First-principles data

With DD-RSH-CAM, we obtain for B substituting for Ge (B_Ge) in triclinic Ge4Se3S [P-1] (ordered compound, not a random alloy, Wyckoff site 2i, 3 × Se at d_avg = 2.55 Å) (remark: this method missed its lab check) a highest stable charge of 1 e and a lowest stable charge of -1 e.
With r2SCAN meta-GGA, we obtain for an isolated 0.67 nm thick (111) slab of cubic iridium (Ir) [Fm-3m] (3 atomic layers thick, top surface covered by an ordered oxygen overlayer at 7.8 atoms nm⁻², T = 300 K, current ∥ [1-21]) (remark: not checked against measurements; magnetic here, unlike the bulk, perhaps spuriously; functionals differ widely on its moments) a ballistic conductance per width of 13.4 G₀/nm, a ballistic conductance per cross-sectional area of 1.55 ×10¹⁵ S/m², a ratio to the bulk's ballistic conductance per area of 0.781, a ratio to the bulk's conductivity (at the same constant relaxation time) of 0.488, a share of the ballistic conductance in the majority spin channel of 53 % and a ratio to the clean film's ballistic conductance (along the same crystal direction) of 0.760.
Calculations on the reaction CH2CO* + O* → CHCO* + OH* on the Pt(111) surface with r²SCAN+rVV10//rev-vdW-DF2 (remark: the same calculation in rev-vdW-DF2 missed its lab check) yield an activation barrier from the separately adsorbed reactants of 1.36 eV.
Calculations on the gas-phase reaction [AlMe2(OAc)]2 → 2 AlMe2(OAc) with ωB97M-V//PBE0-D3(BJ) (remark: not checked against measurements) yield a dissociation enthalpy at 298 K of 120.5 kJ/mol, a Gibbs energy of reaction at 298 K and 1 bar of 67 kJ/mol, a Gibbs energy of reaction at 500 K and 1 bar of 28 kJ/mol and a Gibbs energy of reaction at 700 K and 1 bar of -11 kJ/mol.
Calculations on NO adsorbed on Si-CH3-terminated a-SiO2 (4.1 Si-CH3 nm⁻²) (coverage 0.69 × 10¹⁴ cm⁻², molecular state) with HSE06-D3//r²SCAN+rVV10 (remark: not checked against measurements; one small patch, and a learned potential made the glass; at best metastable, as a reacted form is lower in r2SCAN+rVV10) yield an adsorption energy (negative if bound) of -0.21 eV.
With r²SCAN-D4//ωB97X-D3(BJ), we obtain for the gas-phase ligand-exchange reaction MoO2I2 + Al(CH3)3 → MoO2(CH3)I + Al(CH3)2I (remark: not checked against measurements; the saddle lies below the separated products) an activation enthalpy at 298 K (from separated reactants, singlet path) of -46.0 kJ/mol.
With DFT (PBEsol), we obtain for an O interstitial (O_i) in cubic nickel monoaluminide (NiAl) [Pm-3m] (remark: not checked against measurements) a formation energy relative to that of O's most stable site (extreme Ni-rich limit, where a native defect costs no energy) of 0.45 eV, a formation energy relative to that of O's most stable site (extreme Al-rich limit, where a native defect costs no energy) of 1.44 eV and a formation energy relative to that of O's most stable site (chemical potentials midway between their two extremes) of 0.94 eV.
With r²SCAN+rVV10, we obtain for NMe3 adsorbed on bare α-Al2O3(0001) (coverage 0.73 × 10¹⁴ cm⁻², molecular state) a net Bader charge on the adsorbate of 0.03 e and a vacuum level shift on adsorption of -0.67 eV.